DFT (PBEsol) gives a neutral Ge-on-Co antisite (next to 6 Co, 1 Ge and 6 Si) in Co4GeSi3 (R3) (32-atom cell) an average outward movement of the atoms coordinating the defect site of 0.053 angstrom and a largest displacement of a host atom of 0.219 angstrom. DFT (r2SCAN) predicts that a neutral S vacancy defect (next to 4 Zn) in cadmium zinc sulfide (CdZn2S3) (I-4m2, No. 119) (30 atoms/cell) has an average outward movement of the atoms coordinating the defect site of -0.220 angstrom and a largest displacement of a host atom of 0.553 angstrom. DFT (PBEsol) gives a neutral O vacancy (6-fold site) in Sr2RuNbO6 (I4/m) (30-atom cell) an average outward movement of the atoms coordinating the defect site of -0.084 angstrom and a largest displacement of a host atom of 0.199 angstrom. DFT (PBE) gives a neutral Zr vacancy defect in zirconium titanium carbide (ZrTiC2) (R-3m, No. 166) (28 atoms/cell) an average outward movement of the atoms coordinating the defect site of 0.074 angstrom and a largest displacement of a host atom of 0.077 angstrom.